| crystal | symmetry | system | functional | remark | result | lab value |
|---|---|---|---|---|---|---|
| Y6NbSe12 | R-3 | -3% biaxial strain in the (0001) plane | DFT (PBEsol) | - | cell volume per atom 24.9 Å³/atom | - |
| KCaSn2O6 | Cmmm | - | SevenNet-0 (machine-learned potential) | - | cell volume per atom 13.7 Å³/atom | - |
| Zr2C (dizirconium carbide) | P-3m1, #164 | - | TPSS | - | DOS within ~0.2 eV of EF 0.704 states/eV per atom; mean magnitude of the group velocity on the Fermi surface 2.900 10⁵ m/s | - |
| Ta5RuGe2 | P-4m2 | on the lattice of V5RuGe2 | DFT (PBEsol) | - | DOS within ~0.2 eV of EF 0.313 states/eV per atom | - |
| C6H16ClIN2Zn | C2/c, #15 | at 2 gigapascals | SevenNet-l3i5+D3(BJ) (machine-learned potential) | without LO-TO splitting | ω_max(Γ) 3131 1/cm | - |
| barium aluminum lead oxide (BaAl2PbO6) | R-3, #148 | - | SevenNet-0 (machine-learned potential) | - | bulk modulus 84 GPa | - |
| CoNi intermetallic | Pm-3m, #221 | - | PBEsol+SOC | - | net magnetization 1.16 μB per atom | Co0.5Ni0.5 (alloy, Fm-3m): saturation moment per atom = 1.14 μB |
| NaCl-type gallium(III) antimonide | - | - | DFT (PBEsol) | - | cell volume per atom 23.1 Å³/atom | - |
| cobalt gold indium antimonide (CoAuInSb) | P2/m, #10 | - | r2SCAN meta-GGA | - | DOS within ~0.2 eV of EF 0.492 states/eV per atom | - |
| BaIn3 | Pm-3m | - | DFT (PBEsol) | - | mass density 6.755 g cm⁻³; average nearest-neighbour interatomic distance 3.473 angstrom; unit-cell parameter a 4.911 angstrom; Ba-site bond length averaged over the 12 nearest neighbours 3.473 angstrom | - |
| strontium hafnium niobium selenide (Sr2HfNbSe6) | P4/mmm, #123 | - | HSE12s | - | calculated E_gap 0.00 eV | - |
| GeIn2S2Te2 | Pmm2 | at 0.5 GPa | r2SCAN meta-GGA | - | calculated E_gap 0.00 eV | - |